{"formula": "SrCa2Au", "sg": "P4/mmm", "case": "neutral Sr vacancy, 32-atom cell, from the pure elements", "xc": "GGA-PBEsol", "formation enthalpy [eV]": 0.47}
{"formula": "YSc3Al4N8", "sg": "Cm", "case": "neutral V_{Sc} (site 3 of 3), pure-element reservoirs, 64-atom supercell", "xc": "GGA-PBEsol", "formation enthalpy [eV]": 8.56}
{"formula": "CdSnBi2", "sg": "I-42d", "case": "neutral V_{Sn}, pure-element reservoirs, 32-atom supercell", "xc": "r²SCAN", "formation enthalpy [eV]": 1.58}
{"formula": "ordered CdS0.125Se0.125Te0.75", "sg": "Cm", "case": "neutral V_{Cd} (site 2 of 8), pure-element reservoirs, 32-atom supercell", "xc": "DFT-LDA", "remark": "doubtful: it includes the strain energy of another functional's geometry", "formation enthalpy [eV]": 2.85}
{"formula": "Ir3Cu", "sg": "P4/mmm", "case": "neutral Cu_{Ir} (next to 12 Ir), 32-atom simulation cell, Cu-rich chemical potentials", "xc": "PET-OMat-S (machine-learned potential)", "formation enthalpy [eV]": 0.80}
{"formula": "MgVF6", "sg": "R-3", "case": "neutral vanadium on the Mg site, pure-element reservoirs, 32-atom supercell", "xc": "r²SCAN", "remark": "doubtful: the run may have ended in a false, metastable or unconverged electronic or spin state", "formation enthalpy [eV]": 0.38}
{"formula": "ordered Ga0.5Al0.5P0.75As0.25", "sg": "Pm", "case": "neutral V_{Al} (next to 2 As and 2 P), pure-element reservoirs, 32-atom supercell", "xc": "HSE", "remark": "doubtful: it includes the strain energy of another functional's geometry", "formation enthalpy [eV]": 5.40}
{"formula": "YScTl2Te4", "sg": "P2/m", "case": "neutral V_{Te} (next to 1 Sc, 3 Tl and 2 Y), pure-element reservoirs, 32-atom supercell", "xc": "GGA-PBEsol", "formation enthalpy [eV]": 3.06}
{"formula": "InGa3As4", "sg": "P3m1", "case": "neutral In vacancy, 32-atom cell, from the pure elements", "xc": "r²SCAN+D3(BJ)", "remark": "doubtful", "formation enthalpy [eV]": 2.96}
{"formula": "Ca4HfNb3N8", "sg": "R-3m", "case": "neutral Nb_{Ca} (site 1 of 2), pure-element reservoirs, 32-atom supercell", "xc": "mBEEF", "remark": "doubtful: it includes the strain energy of another functional's geometry", "formation enthalpy [eV]": 1.58}
{"formula": "Ni7Sn8", "sg": "P2/m", "case": "neutral Sn_{i}, 30-atom simulation cell, Ni-rich chemical potentials", "xc": "r²SCAN", "formation enthalpy [eV]": 2.68}
{"formula": "Cd4Hg2Se5Te", "sg": "Cm", "case": "neutral Te_{Se} (site 5 of 5), pure-element reservoirs, 36-atom supercell", "xc": "GGA-PBEsol", "formation enthalpy [eV]": 0.38}
{"formula": "ZrTa2N4", "sg": "Cmcm", "case": "neutral V_{N} (next to 2 Ta and 2 Zr), pure-element reservoirs, 42-atom supercell", "xc": "GGA-PBEsol", "formation enthalpy [eV]": 2.84}
{"formula": "Y4O", "sg": "Pm-3m", "case": "neutral Y vacancy (14-fold site), 35-atom cell, Y-rich", "xc": "TM", "remark": "doubtful: it includes the strain energy of another functional's geometry", "formation enthalpy [eV]": 2.31}
{"formula": "Y2Ni4Ga3Si", "sg": "P-4m2", "case": "neutral Ni_{Ga} (4-fold site), pure-element reservoirs, 30-atom supercell", "xc": "MACE-MPA-0 (machine-learned potential)", "formation enthalpy [eV]": 0.87}
{"formula": "Li2CuAs", "sg": "P-3m1", "case": "neutral Li vacancy (site 2 of 2), 32-atom cell, from the pure elements", "xc": "PET-MAD-S 1.6 (machine-learned potential)", "formation enthalpy [eV]": 1.11}
{"formula": "ordered In0.375Ga0.625Sb", "sg": "P3m1", "case": "neutral V_{Sb} (site 8 of 8), pure-element reservoirs, 48-atom supercell", "xc": "PET-OMat-S (machine-learned potential)", "formation enthalpy [eV]": 1.66}
{"formula": "SrCuP", "sg": "P-6m2", "case": "neutral Cu-on-P antisite, 24-atom cell, from the pure elements", "xc": "r²SCAN", "formation enthalpy [eV]": 3.38}
{"formula": "Ti2AlC", "sg": "R-3m", "case": "neutral Al_{Ti}, pure-element reservoirs, 28-atom supercell", "xc": "r²SCAN", "formation enthalpy [eV]": 1.73}
{"formula": "MgRuAs", "sg": "P-62m", "case": "neutral V_{As} (next to 3 Mg and 6 Ru), pure-element reservoirs, 54-atom supercell", "xc": "GGA-PBEsol", "formation enthalpy [eV]": 2.77}
{"formula": "TiWPt2Al4", "sg": "Pmm2", "case": "neutral Pt_{Al} (site 4 of 4), pure-element reservoirs, 32-atom supercell", "xc": "MACE-MPA-0 (machine-learned potential)", "formation enthalpy [eV]": -0.10}
{"formula": "In2GaAlN4", "sg": "Amm2", "case": "neutral N vacancy (next to 2 Ga and 2 In), 32-atom cell, from the pure elements", "xc": "BEEF-vdW", "remark": "doubtful: it includes the strain energy of another functional's geometry", "formation enthalpy [eV]": 1.80}
{"formula": "Pt5Ag6", "sg": "Cm", "case": "neutral Ag vacancy (site 1 of 6), 33-atom cell, Ag-rich", "xc": "r²SCAN", "formation enthalpy [eV]": 0.81}
{"formula": "ordered W0.125Mo0.875", "sg": "R-3m", "case": "neutral V_{Mo} (site 2 of 3), 32-atom simulation cell, Mo-rich chemical potentials", "xc": "r²SCAN", "formation enthalpy [eV]": 3.13}
{"formula": "Ba3Ru2NiO9", "sg": "P-3m1", "case": "neutral V_{Ba} (site 2 of 2), pure-element reservoirs, 30-atom supercell", "xc": "GGA-PBEsol", "remark": "not the ground state; doubtful", "formation enthalpy [eV]": 6.77}
{"formula": "ordered ZnS0.25Te0.75", "sg": "Amm2", "case": "neutral Te_{i}, pure-element reservoirs, 32-atom supercell", "xc": "MS1", "remark": "doubtful: it includes the strain energy of another functional's geometry", "formation enthalpy [eV]": 1.66}
{"formula": "W5Mo3", "sg": "P4/mmm", "case": "neutral Mo vacancy (site 2 of 2), 32-atom cell, Mo-rich", "xc": "optB88-vdW", "remark": "doubtful: it includes the strain energy of another functional's geometry", "formation enthalpy [eV]": 3.21}
{"formula": "TiTaAl4", "sg": "Cmcm", "case": "neutral H interstitial, 36-atom cell, from the pure elements", "xc": "PET-MAD-S 1.6 (machine-learned potential)", "formation enthalpy [eV]": 0.49}
{"formula": "CsAuCdSe2", "sg": "C2/m", "case": "neutral V_{Se}, pure-element reservoirs, 30-atom supercell", "xc": "GGA-PBEsol", "formation enthalpy [eV]": 1.60}
{"formula": "ordered In1.5Ga1.5S4", "sg": "Imm2", "case": "neutral V_{In} (6-fold site), pure-element reservoirs, 28-atom supercell", "xc": "PBEsol+D3(BJ)", "remark": "doubtful: it includes the strain energy of another functional's geometry", "formation enthalpy [eV]": 1.05}
{"formula": "Ga3Al3P4As2", "sg": "P3m1", "case": "neutral V_{Al} (site 3 of 3), pure-element reservoirs, 48-atom supercell", "xc": "GGA-PBEsol", "remark": "doubtful", "formation enthalpy [eV]": 3.68}
{"formula": "Mg7InSn2", "sg": "I4/mmm", "case": "neutral V_{Sn}, pure-element reservoirs, 30-atom supercell", "xc": "r²SCAN", "formation enthalpy [eV]": 2.15}